First-principles data

Q: What does r²SCAN on r²SCAN+rVV10 geometries give for 2H-MoSe₂ (P63/mmc) substitutionally doped with rhenium to 5.0×10²⁰ cm⁻³ (3.12% of the molybdenum sites) (layered crystal in bulk form, neutral dopant superlattice, r2SCAN+rVV10 cell parameters of the undoped host, SOC excluded) (remark: the same calculation in HSE06 missed its lab check; the mass is rough, as the band is strongly mixed; the sampled k-points may miss some valleys)?
A: The optical effective mass of the electrons is 0.704 m_e and the unscreened plasma energy is 0.994 eV.

Task: estimate the LAK on r²SCAN geometries result for the P63mc phase of ZnO incorporating 2.6×10²¹ I atoms per cm³ in place of 6.25% of its O atoms (periodic neutral impurities, r2SCAN lattice of the undoped host, spin-orbit coupling neglected) (remark: the same calculation in HSE06 missed its lab check; the mass is rough, as the band is strongly mixed).
Answer: optical effective mass of the electrons 0.601 m_e and unscreened plasma energy 2.46 eV

Task: estimate the LAK on r²SCAN geometries result for Mo-substituted ZnO (P63mc, Zn-site dopant fraction 2.08%, dopant density 8.8×10²⁰ cm⁻³) (periodic neutral impurities, r2SCAN lattice of the undoped host, spin-orbit coupling neglected) (remark: the same calculation in HSE06 missed its lab check).
Answer: optical effective mass of the electrons 0.542 m_e and unscreened plasma energy 2.12 eV

Task: estimate the HSE06 on r²SCAN geometries result for InGaZnO₄:Si (R3m, 25% substitution on the Zn site, [Si] = 3.1×10²¹ cm⁻³) (gallium and zinc occupying different crystal layers, neutral dopant superlattice, r2SCAN cell parameters of the undoped host, SOC excluded) (remark: this method missed its lab check).
Answer: optical effective mass of the electrons 0.775 m_e and unscreened plasma energy 3.30 eV

Task: estimate the TASK on r²SCAN geometries result for Te-doped Si₃Ge (P-4m2, 1.5×10²¹ cm⁻³, 12.5% of Ge sites substituted) (ordered-alloy model without spin-orbit coupling, periodic arrangement of neutral dopant atoms, undoped bulk r2SCAN cell dimensions) (remark: the same calculation in HSE06 missed its lab check; the sampled k-points may miss some valleys).
Answer: optical effective mass of the electrons 0.475 m_e and unscreened plasma energy 2.96 eV

Q: What does TASK on r²SCAN geometries give for Se-doped GaAs (F-43m, 8.1×10²⁰ cm⁻³, 3.7% of As sites substituted) (periodic neutral impurities, r2SCAN lattice of the undoped host, spin-orbit coupling neglected) (remark: the same calculation in HSE06 missed its lab check; the sampled k-points may miss some valleys)?
A: The optical effective mass of the electrons is 0.223 m_e and the unscreened plasma energy is 2.24 eV.

Task: estimate the TASK on r²SCAN geometries result for S-doped GaAs (F-43m, 3.4×10²⁰ cm⁻³, 1.56% of As sites substituted) (periodic neutral impurities, r2SCAN lattice of the undoped host, spin-orbit coupling neglected) (remark: the same calculation in HSE06 missed its lab check; the sampled k-points may miss some valleys).
Answer: optical effective mass of the electrons 0.190 m_e and unscreened plasma energy 1.58 eV

Task: estimate the r²SCAN result for P-doped SiGe (F-43m, 8.7×10²⁰ cm⁻³, 3.7% of Ge sites substituted) (ordered-alloy model without spin-orbit coupling, periodic arrangement of neutral dopant atoms, undoped bulk r2SCAN cell dimensions) (remark: the same calculation in HSE06 missed its lab check).
Answer: optical effective mass of the electrons 0.387 m_e and unscreened plasma energy 1.76 eV

Task: estimate the HSE06 on r²SCAN geometries result for S-doped GaAs (F-43m, 8.1×10²⁰ cm⁻³, 3.7% of As sites substituted) (periodic neutral impurities, r2SCAN lattice of the undoped host, spin-orbit coupling neglected) (remark: this method missed its lab check; the sampled k-points may miss some valleys).
Answer: optical effective mass of the electrons 0.230 m_e and unscreened plasma energy 2.21 eV

Q: What does TASK on r²SCAN geometries give for 3C-SiC (F-43m) with Bi on 3.7% of the C sites (1.8×10²¹ cm⁻³) (periodic array of neutral dopants, at the undoped r2SCAN lattice, no spin-orbit coupling) (remark: the same calculation in HSE06 missed its lab check)?
A: The optical effective mass of the electrons is 0.347 m_e and the unscreened plasma energy is 2.67 eV.

Q: What does TASK on r²SCAN geometries give for 4H-SiC (P63mc) with Sb on 2.78% of the C sites (1.3×10²¹ cm⁻³) (periodic array of neutral dopants, site beside 4 Si (hexagonal), at the undoped r2SCAN lattice, site symmetry 3m, no spin-orbit coupling) (remark: the same calculation in HSE06 missed its lab check; another form is close in energy, and other methods may prefer it; the mass is rough, as the band is strongly mixed)?
A: The optical effective mass of the electrons is 0.445 m_e and the unscreened plasma energy is 2.04 eV.

Task: estimate the LAK on r²SCAN geometries result for SnO₂ (tetragonal, P42/mnm) with 3.12% W occupancy of the Sn site (8.6×10²⁰ cm⁻³) (periodic neutral impurities, r2SCAN lattice of the undoped host, spin-orbit coupling neglected) (remark: the same calculation in HSE06 missed its lab check).
Answer: optical effective mass of the electrons 0.389 m_e and unscreened plasma energy 1.75 eV

Task: estimate the LAK on r²SCAN geometries result for InGaZnO₄:Ge (R3m, 25% substitution on the Ga site, [Ge] = 3.1×10²¹ cm⁻³) (gallium and zinc occupying different crystal layers, neutral dopant superlattice, r2SCAN cell parameters of the undoped host, SOC excluded) (remark: the same calculation in HSE06 missed its lab check).
Answer: optical effective mass of the electrons 0.644 m_e and unscreened plasma energy 2.56 eV

Task: estimate the LAK on r²SCAN geometries result for heavily antimony-doped 3C-SiC (F-43m) with 1.56% carbon-site substitution (7.6×10²⁰ cm⁻³) (periodic neutral impurities, r2SCAN lattice of the undoped host, spin-orbit coupling neglected) (remark: the same calculation in HSE06 missed its lab check).
Answer: optical effective mass of the electrons 0.347 m_e and unscreened plasma energy 1.73 eV

Task: estimate the r²SCAN result for heavily arsenic-doped 3C-SiC (F-43m) with 1.56% carbon-site substitution (7.6×10²⁰ cm⁻³) (periodic neutral impurities, r2SCAN lattice of the undoped host, spin-orbit coupling neglected) (remark: the same calculation in HSE06 missed its lab check).
Answer: optical effective mass of the electrons 0.341 m_e and unscreened plasma energy 1.75 eV

Task: estimate the TASK on r²SCAN geometries result for ZnO (P63mc) with In on 6.25% of the Zn sites (2.6×10²¹ cm⁻³) (periodic array of neutral dopants, at the undoped r2SCAN lattice, no spin-orbit coupling) (remark: the same calculation in HSE06 missed its lab check).
Answer: optical effective mass of the electrons 0.582 m_e and unscreened plasma energy 2.50 eV